With r²SCAN, we obtain for MoCoNi (space group Imm2) a nearest neighbours (Co–Ni) of 2.53 Å and a nearest neighbours (Mo–Co) of 2.54 Å. Calculations on Mg6FeGa2 (space group P-62m) with r²SCAN yield a states at the Fermi level of 0.39 per eV per atom. Calculations on the Ca-Ti-Ta-Ir compound CaTiTaIr2 (space group I-4m2) with r²SCAN yield a plasma frequency of 3.50 eV, a rms Fermi velocity of 3.90 ×10⁵ m/s, a resistivity times mean free path of 16.7 ×10⁻¹⁶ Ω m², a lowest plasma frequency of 3.45 eV, a highest plasma frequency of 3.61 eV and a resistivity times mean free path along best axis of 15.0 ×10⁻¹⁶ Ω m². Calculations on HfMnIr2 (space group Fm-3m) with r²SCAN yield a log moment slope with log volume of 0.25 and a hydrostatic bulk modulus of 217 GPa. With r²SCAN, we obtain for the Hf-V-Cr compound Hf2VCr3 (space group R-3m) a colour CIELAB (L*) of 82, a colour CIELAB (a*) of 2, a colour CIELAB (b*) of 3 and a colour CIELAB (C*) of 4. With r²SCAN, we obtain for ordered Ba0.75Ca0.25Zn2 (space group P3m1) a plasma frequency of 3.17 eV, a rms Fermi velocity of 4.40 ×10⁵ m/s, a resistivity times mean free path of 22.9 ×10⁻¹⁶ Ω m², a lowest plasma frequency of 2.72 eV, a highest plasma frequency of 3.38 eV and a resistivity times mean free path along best axis of 20.6 ×10⁻¹⁶ Ω m². With r2SCAN+rVV10 shifted to the HSE06 gap, we obtain for ordered Mg0.5Zn0.5Se (space group Pmc21) an onset of direct absorption at 1 per μm of 3.04 eV, a calculated onset above band gap of 0.04 eV, an onset of direct absorption at 10 per μm of 4.23 eV, a direct absorption at 589 nm of 0.00 per μm and an efficiency of an ideal solar cell 0.5 μm thick by direct absorption of 4.1 %. Calculations on the Au-Zn-Al compound AuZnAl4 (space group P4/mmm) with r²SCAN yield a states at the Fermi level of 0.22 per eV per atom. With r²SCAN, we obtain for the Ta-Mn-Ru compound TaMnRu2 (space group P4/mmm) a magnetisation of 0.79 T and a spin polarisation at Fermi level of 61 %. With r²SCAN, we obtain for the Y-Pt-Au compound YPtAu2 (space group Cmcm) a mean Bader basin volume (Y) of 14.8 Å³, a mean Bader basin volume (Pt) of 20.5 Å³ and a mean Bader basin volume (Au) of 22.4 Å³. Calculations on cesium sodium gallium fluoride (Cs2NaGa3F12) (space group R-3m) with r²SCAN yield a calculated least direct gap of 6.67 eV. Calculations on the 119Sn Mössbauer spectrum of silver tin selenide (Ag2SnSe3) (space group Cmc21) with r2SCAN+rVV10 yield an isomer shift against CaSnO3 or SnO2 (Sn) of 1.76 mm/s, a quadrupole splitting (Sn) of 1.08 mm/s, a field gradient Vzz (Sn) of -12.2 ×10²¹ V/m² and a field gradient's asymmetry (Sn) of 0.63. With r²SCAN, we obtain for Ti8C4Bi (space group C2/m) a mean Bader basin volume (Ti) of 11.4 Å³, a mean Bader basin volume (C) of 14.3 Å³ and a mean Bader basin volume (Bi) of 32.1 Å³. Calculations on the Ca-Pd-In compound CaPd9In2 (space group P4/mmm) with r²SCAN yield a resistivity times mean free path along worst axis of 17.5 ×10⁻¹⁶ Ω m². With r²SCAN, we obtain for the Mg-Ga-Sn compound Mg2Ga6Sn (space group Imm2) a colour CIELAB (L*) of 89, a colour CIELAB (a*) of 0.00, a colour CIELAB (b*) of 0.00 and a colour CIELAB (C*) of 1. With r²SCAN, we obtain for Ta5Cu4Ge4 (space group I4/m) a colour CIELAB (L*) of 76, a colour CIELAB (a*) of 1, a colour CIELAB (b*) of 4 and a colour CIELAB (C*) of 4. With r²SCAN, we obtain for the Y-Zn-Ga compound Y2Zn5Ga (space group Cmcm) an interband ε2 (3 eV) of 13 and an interband ε2 (5 eV) of 7.9. With r2SCAN+rVV10, we obtain for C10H8CaCuO11 (space group C2/c) a mean Bader charge (Ca) of 1.69 e, a mean Bader charge (Cu) of 1.29 e, a mean Bader charge (H) of 0.50 e, a mean Bader charge (C) of 0.69 e and a mean Bader charge (O) of -1.26 e. With r2SCAN+rVV10, we obtain for thallium copper hafnium selenide (Tl2Cu2Hf3Se8) (space group C2/m) a hole mass (along b) of 0.23 m_e and a hole mass (at 6° from the normal to the ab plane) of 0.70 m_e. With r²SCAN, we obtain for the La-Ag-Sn compound LaAgSn2 (space group Cmcm) an energy of formation of -0.53 eV/atom. Calculations on sodium iron oxide (Na3Fe5O9) (space group C2/c) with r2SCAN+U yield an electron density of states mass of 17 m_e, an effective density of conduction states at 300 K of 1.8e+21 per cm³, a distance to the next conduction band of its spin of 0.01 eV, a hole mass of 12 m_e, a hole density of states mass of 8.0 m_e and an effective density of valence states at 300 K of 5.7e+20 per cm³. With r²SCAN, we obtain for the Pd-Cu-Bi compound Pd5Cu2Bi (space group I4/mmm) a volume of 15.2 Å³/atom. With r²SCAN, we obtain for PdBa2PoO6 (space group Fm-3m) an energy above hull of 0.0 meV/atom, a cohesive energy of 4.55 eV/atom, a density of 7.73 g/cm³ and a formation energy with spin-orbit coupling of -1.740 eV/atom. With r²SCAN, we obtain for InHf5S8 (space group C2/m) a mean Bader basin volume (In) of 31.5 Å³, a mean Bader basin volume (Hf) of 12.8 Å³ and a mean Bader basin volume (S) of 25.5 Å³.